compound, space group, system, theory, remark, result
MgPb4S5, Immm, -, PET-OMAD-S (machine-learned potential), -, Hill-averaged shear modulus GH 23.66 GPa; polycrystalline Young's modulus (Hill) 62.06 GPa; VRH Poisson's ratio 0.311; longitudinal wave speed cL in a polycrystal 3.519 km s⁻¹; shear sound speed (polycrystalline) 1.842 km s⁻¹; Debye temperature from elastic constants 212.3 K
Ag2Cu2TiTe4, I-42m, -, HSE06, -, density 6.132 g/cc; average nearest-neighbor distance 2.643 Å; lattice parameter a 6.116 Å; c 13.05 Å; average distance from the Te site to its 5 nearest neighbors 2.698 Å
SrPdRuGe2, F222, -, PBEsol, -, atomic volume 18.8 Å³/atom
Ge2S3Se, Pm, -1% biaxial strain in the (100) plane, r²SCAN+rVV10, -, atomic volume 20.4 Å³/atom
Sn4GaZnRh6, "P6/mmm, no. 191", -, r2SCAN, -, lowest zone-center optical phonon frequency (negative if imaginary) -104.5 1/cm
Al2ZnO4 spinel, -, -, PBEsol, -, calculated energy band gap 3.98 eV
Sr3Ga3Ge2SbO14, P321, -, SOGGA, -, average high-frequency dielectric constant 3.487; n∞ (orientational average) 1.867; linear birefringence (e-ray index minus o-ray index) 0.023
K3F2Br, Immm, -, r2SCAN, -, lattice parameter a 4.310 Å; unit-cell edge length b 5.237 Å; c 13.40 Å; density 2.582 g/cc; average nearest-neighbor distance 2.702 Å; minimum first-shell coordination distance d_min of Br 3.391 Å
TbY2Si6, R-3m, -, PET-OMat-S (machine-learned potential), not the ground state, elastic constant C44 42.70 GPa; VRH Poisson's ratio 0.410
InAl2Y6Li3, "Immm, no. 71", -, PET-OMat-S (machine-learned potential), -, formation energy -0.27 eV/atom
Cd2SrP2, "P-3m1, no. 164", -, PBEsol, doubtful, average high-frequency dielectric constant 12.51; n∞ (orientational average) 3.537
TaNbP2, Pmm2, -, HSE06, -, bulk elastic modulus 216 GPa